Calculated properties

α-quartz GeO2 in P3121, Hf on Ge's site next to a vacancy of O, charge +2, atom: O with 1 Ge at 1.74 Å and 1 Hf at 1.97 Å, 1.9 Å from the defect by PBEsol ΔSCF on r2SCAN geometries (remark: such values missed their lab check) → core-level O 1s binding-energy shift (relative to the perfect crystal) 0.29 eV
amorphous mixed oxide of indium, gallium and zinc in the atomic proportions 3:1:1, O atom (neighbours In at 2.20 Å (which has 6 O), In at 2.25 Å (6 O), In at 2.34 Å (6 O), In at 2.44 Å (4 O); 3.35 Å from the defect) at an O vacancy holding one H (charge -1; as H on metal; the missing O was bonded to 4 In; nearest metals In at 2.2 Å, In at 2.3 Å, In at 2.5 Å, In at 2.6 Å and Ga at 3.5 Å) by LAK ΔSCF on r2SCAN geometries (remark: not checked against measurements; a learned potential made the glass; it may ionize in a larger cell; metals trap two of the electrons, and in HSE06 such forms are almost never as stable as charge +1; without the cell's charged background, about 0.2 eV higher per unit of positive charge) → core-level O 1s binding-energy shift (relative to its element's mean in the defect-free film) -1.12 eV
amorphous mixed oxide of indium, gallium and zinc in the atomic proportions 1:4:1, O atom (neighbours Ga at 1.83 Å (which has 4 O), Ga at 1.97 Å (5 O), In at 2.16 Å (5 O); 3.82 Å from the defect) at an O vacancy (charge 0; the missing O was bonded to 1 Ga and 2 Zn; nearest metals Zn at 1.5 Å, Ga at 1.7 Å, Zn at 1.9 Å, Ga at 3.2 Å and In at 3.6 Å) by r2SCAN ΔSCF (remark: not checked against measurements; a learned potential made the glass; includes a lasting rearrangement of the glass) → core-level O 1s binding-energy shift (relative to its element's mean in the defect-free film) -0.22 eV
non-crystalline InGaZnO4, O atom (neighbours Zn at 1.91 Å (which has 4 O), Ga at 1.93 Å (5 O), In at 2.06 Å (5 O); 3.18 Å from the defect) at an O vacancy with one H 2.3 Å away (charge -1; as H on metal; the missing O was bonded to 3 In and 1 Ga; the metals nearest to the vacant site are In at 1.9 Å, In at 1.9 Å, Ga at 2.1 Å, In at 2.6 Å and Ga at 3.6 Å) by LAK ΔSCF on r2SCAN geometries (remark: not checked against measurements; a learned potential made the glass; it may ionize in a larger cell; metals trap two of the electrons, and in HSE06 such forms are almost never as stable as charge +1; without the cell's charged background, about 0.2 eV higher per unit of positive charge) → core-level O 1s binding-energy shift (relative to its element's mean in the defect-free film) -0.46 eV
a-GaZnO (Ga:Zn = 2:1), O atom (of a hydroxyl; neighbours Ga at 1.86 Å (which has 5 O), Ga at 1.93 Å (5 O); H at 0.994 Å; 0.99 Å from the defect) at interstitial H (charge -1; as a hydroxyl; nearest metals Ga at 2.4 Å, Ga at 2.4 Å, Ga at 2.7 Å, Zn at 2.8 Å and Ga at 3.1 Å) by HSE06 ΔSCF on r2SCAN geometries (remark: a learned potential made the glass; metals trap two of the electrons; includes a lasting rearrangement of the glass; without the cell's charged background, about 0.2 eV higher per unit of positive charge) → core-level O 1s binding-energy shift (relative to its element's mean in the defect-free film) 1.21 eV
m-HfO2(001) between two Ti3AlC(001) contacts, O atom (bonded to 2 Hf at 2.01 to 2.02 Å and 1 Ti at 2.11 Å; 2.9 Å from the defect's centre; 2.1 Å into the monoclinic HfO2(001) from the electrode's outer plane) at interstitial B (0.6 Å outside the electrode's outer plane) in a stack by r2SCAN ΔSCF (remark: atoms' shifts narrowly missed their lab check; one small model of the interface; the stack's own moments are left out; the shift's zero is unsure by a few tenths of an eV) → core-level O 1s binding-energy shift (relative to the mean line 3 to 5.5 Å from the metal in the monoclinic HfO2(001) without the defect) -1.06 eV
monoclinic HfO2(001) film on an amorphous SiO2 substrate, O atom (bonded to 1 Si at 1.61 Å and 2 Hf at 2.20 to 2.21 Å; 2.4 Å from the defect's centre; 0.1 Å into the amorphous SiO2 from the interface) at an O vacancy (charge 0; 0.7 Å into the monoclinic HfO2 from the interface) in a stack by PBEsol ΔSCF on HSE06 geometries (remark: atoms' shifts narrowly missed their lab check; one small model of the interface) → core-level O 1s binding-energy shift (relative to the same atom without the defect) 0.29 eV, initial-state part of the O 1s shift (relative to the same atom without the defect) 0.41 eV, final-state (screening) part of the O 1s shift (relative to the same atom without the defect) -0.12 eV
model of the nitrided Si(001)–SiO2 interface, O atom (bonded to 2 Si at 1.61 to 1.63 Å with an angle of 142°; 2.1 Å from the defect's centre; 5.5 Å into the amorphous SiO2 from the other interface) at a Si dangling bond (backed by three O) with added Cl (charge 0; 5.7 Å into the amorphous SiO2 from the interface) in a stack by HSE06 ΔSCF (remark: atoms' shifts narrowly missed their lab check; one small model of the interface) → core-level O 1s binding-energy shift (relative to the same atom without the defect) 0.30 eV
bromellite (beryllium oxide), vacancy–vacancy defect pair (Va_O–Va_O), charge -2, atom: O with 3 Be at 1.55 Å, 2.9 Å from the defect by PBEsol ΔSCF on r2SCAN geometries (remark: such values missed their lab check) → core-level O 1s binding-energy shift (relative to the perfect crystal) -2.52 eV
amorphous mixed oxide of indium, gallium and zinc in the atomic proportions 2:1:3, O atom (of a hydroxyl; neighbours Ga at 1.91 Å (which has 4 O), Zn at 2.23 Å (5 O), In at 2.30 Å (6 O); H at 1.012 Å; 1.01 Å from the defect) at interstitial H (charge +1; as a hydroxyl; nearest metals Ga at 2.2 Å, Zn at 2.4 Å, Zn at 2.6 Å, Ga at 2.9 Å and In at 2.9 Å) by LAK ΔSCF on r2SCAN geometries (remark: a learned potential made the glass; without the cell's charged background, about 0.2 eV higher per unit of positive charge) → core-level O 1s binding-energy shift (relative to its element's mean in the defect-free film) 1.84 eV
Mo(110)/a-Al2O3/Mo(110) (+6.2 O/nm²), O atom (bonded to 1 Al at 1.77 Å and 3 Mo at 2.08 to 2.22 Å; 3.2 Å from the defect's centre; 1.3 Å outside the electrode's outer plane) at C on O's site (0.9 Å outside the electrode's outer plane) in a stack by PBEsol ΔSCF on r2SCAN geometries (remark: atoms' shifts narrowly missed their lab check; one small model of the interface; the stack has a lower, rebuilt form; includes a wider rearrangement of the stack; atoms move off their sites; the shift's zero is unsure by a few tenths of an eV) → core-level O 1s binding-energy shift (relative to the mean line 3 to 5.5 Å from the metal in the amorphous Al2O3 without the defect) -0.54 eV, initial-state part of the O 1s shift (relative to the mean line 3 to 5.5 Å from the metal in the amorphous Al2O3 without the defect) 0.94 eV, final-state (screening) part of the O 1s shift (relative to the mean line 3 to 5.5 Å from the metal in the amorphous Al2O3 without the defect) -1.48 eV
a-InZnO (In:Zn = 1:2), O atom (neighbours Zn at 1.98 Å (which has 4 O), In at 2.18 Å (5 O), In at 2.23 Å (6 O), Zn at 2.24 Å (3 O); 3.2 Å from the defect) at an O vacancy (charge 0; the missing O was bonded to 3 Zn; nearest metals Zn at 1.5 Å, Zn at 1.7 Å, Zn at 1.7 Å, Zn at 2.9 Å and Zn at 3.2 Å) by r2SCAN ΔSCF (remark: not checked against measurements; a learned potential made the glass) → core-level O 1s binding-energy shift (relative to its element's mean in the defect-free film) -0.11 eV
amorphous Ga-Zn oxide (Ga:Zn = 1:1), O atom (neighbours Ga at 1.88 Å (which has 5 O), Zn at 1.91 Å (4 O), Zn at 1.98 Å (5 O), Zn at 2.34 Å (5 O)), defect-free, quenched sample 4 by r2SCAN ΔSCF (remark: not checked against measurements; a learned potential made the glass) → core-level O 1s binding-energy shift (relative to its element's mean in the defect-free film) -0.31 eV
amorphous mixed oxide of indium, gallium and zinc in the atomic proportions 1:1:2, O atom (of a hydroxyl; neighbours Zn at 2.08 Å (which has 4 O), Zn at 2.11 Å (4 O), In at 2.13 Å (5 O); H at 0.988 Å; 0.99 Å from the defect) at interstitial H (charge +1; as a hydroxyl; nearest metals Zn at 2.4 Å, Zn at 2.6 Å, Ga at 2.6 Å, In at 2.8 Å and Ga at 2.8 Å) by LAK ΔSCF on r2SCAN geometries (remark: a learned potential made the glass; without the cell's charged background, about 0.2 eV higher per unit of positive charge) → core-level O 1s binding-energy shift (relative to its element's mean in the defect-free film) 1.74 eV
amorphous mixed oxide of indium, gallium and zinc in the atomic proportions 10:1:1, O atom (neighbours In at 2.15 Å (which has 5 O), In at 2.15 Å (5 O), In at 2.16 Å (5 O), In at 2.26 Å (6 O)), undefected host, quenched structure no. 5 by r2SCAN ΔSCF (remark: not checked against measurements; a learned potential made the glass) → core-level O 1s binding-energy shift (relative to its element's mean in the defect-free film) 0.26 eV
gaseous formaldehyde (HCHO), O atom (bonded to C), isolated molecule by CCSD(T) with a fixed core hole on r2SCAN+rVV10 geometries → core-level O 1s binding-energy shift (relative to O bonded to 2 H in gaseous H2O) -0.37 eV
adsorbate-free Y2O3(111) in the bixbyite structure, O atom (in C5HF6O2; bonded to C, and to Y of the surface) of reacted hexafluoroacetylacetone (enol) (split into C5HF6O2 (on Y) and H (on O)), surface concentration Γ = 0.52 nm⁻² by PBEsol ΔSCF on r2SCAN+rVV10 geometries (remark: not checked against measurements; other products may be lower; less sure, as electrons probably drifted into a level that the hole pulls down) → core-level O 1s binding-energy shift (relative to O bonded to C in gaseous Hhfac) -1.63 eV
pristine monoclinic HfO2(-111), O atom (bonded to C and Al, and to Hf of the surface) of intact adsorbed AlMe2(OiPr), surface concentration Γ = 0.76 nm⁻² by HSE06 ΔSCF on r2SCAN+rVV10 geometries (remark: not checked against measurements) → core-level O 1s binding-energy shift (relative to O bonded to C and Al in gaseous AlMe2(OiPr)) 0.18 eV
a-InZnO (In:Zn = 1:1), O atom (neighbours Zn at 1.93 Å (which has 4 O), Zn at 1.97 Å (4 O), In at 2.11 Å (6 O), Zn at 2.11 Å (4 O)), undefected host, quenched structure no. 5 by LAK ΔSCF on r2SCAN geometries (remark: not checked against measurements; a learned potential made the glass) → core-level O 1s binding-energy shift (relative to its element's mean in the defect-free film) 0.08 eV
amorphous HfO2 on monolayer WSe2, O atom (bonded to 3 Hf at 1.97 to 2.20 Å; 5.0 Å from the defect's centre; 3.3 Å into the amorphous HfO2 from the interface) at a Se vacancy with added 2 F (charge -2; 1.2 Å into the monolayer WSe2 from the interface) in a stack by PBEsol ΔSCF on HSE06+D3(BJ) geometries (remark: atoms' shifts narrowly missed their lab check; one small model of the interface) → core-level O 1s binding-energy shift (relative to the mean line inside the amorphous HfO2 without the defect) -0.21 eV, initial-state part of the O 1s shift (relative to the mean line inside the amorphous HfO2 without the defect) -0.29 eV, final-state (screening) part of the O 1s shift (relative to the mean line inside the amorphous HfO2 without the defect) 0.08 eV
film of HfO2 on SiO2-covered Si(001), O atom (bonded to 4 Hf at 2.09 to 2.51 Å; 4.2 Å from the defect's centre; 3.6 Å into the amorphous HfO2 from the SiO2/HfO2 interface nearest the channel's upper face) at an O vacancy (charge +2; 4.5 Å into the amorphous HfO2 from the SiO2/HfO2 interface nearest the channel's upper face) in a stack by r2SCAN ΔSCF on HSE06 geometries (remark: atoms' shifts narrowly missed their lab check; one small model of the interface; includes a wider rearrangement of the stack; a final state kept from drawing electrons into an empty level; includes this model's interface dipole) → core-level O 1s binding-energy shift (relative to the mean line inside the amorphous SiO2 on the channel's upper face without the defect) -1.07 eV
pristine Pt(111), O atom (in C12H9Co2O6; bonded to C; O-C 1.17 Å; one of 4 alike) of reacted dicobalt hexacarbonyl tert-butylacetylene (split into C12H9Co2O6 (on Pt) and H (on Pt)), surface concentration Γ = 0.94 nm⁻² by r2SCAN ΔSCF on r2SCAN+rVV10 geometries (remark: not checked against measurements; other products may be lower) → core-level O 1s binding-energy shift (relative to O bonded to C in gaseous CCTBA, after adding the adsorbate-free surface's work function) -2.72 eV, initial-state part of the O 1s shift (relative to O bonded to C in gaseous CCTBA, after adding the adsorbate-free surface's work function) -0.19 eV, final-state (screening) part of the O 1s shift (relative to O bonded to C in gaseous CCTBA, after adding the adsorbate-free surface's work function) -2.53 eV
ZrO2 on SiO2 (both amorphous), O atom (bonded to 3 Zr at 1.97 to 2.60 Å; 1.5 Å from the defect's centre; 2.1 Å into the amorphous ZrO2 from the interface) at an O vacancy (charge 0; 2.8 Å into the amorphous ZrO2 from the interface) in a stack by HSE06 ΔSCF (remark: atoms' shifts narrowly missed their lab check; one small model of the interface; includes a wider rearrangement of the stack; atoms move off their sites) → core-level O 1s binding-energy shift (relative to the mean line inside the amorphous ZrO2 without the defect) -0.48 eV
a-SiO2/a-InGaZnO4 stack (model 2), O atom (bonded to 1 Si at 1.67 Å, 1 Zn at 1.89 Å and 1 In at 2.08 Å; 2.6 Å from the defect's centre; 0.5 Å into the amorphous SiO2 from the interface) at an O vacancy with added 2 F (charge 0; 1.8 Å into the amorphous SiO2 from the interface) in a stack by PBEsol ΔSCF on HSE06 geometries (remark: atoms' shifts narrowly missed their lab check; one small model of the interface; includes this model's interface dipole) → core-level O 1s binding-energy shift (relative to the mean line inside the amorphous InGaZnO4 without the defect) 0.52 eV, initial-state part of the O 1s shift (relative to the mean line inside the amorphous InGaZnO4 without the defect) -0.26 eV, final-state (screening) part of the O 1s shift (relative to the mean line inside the amorphous InGaZnO4 without the defect) 0.78 eV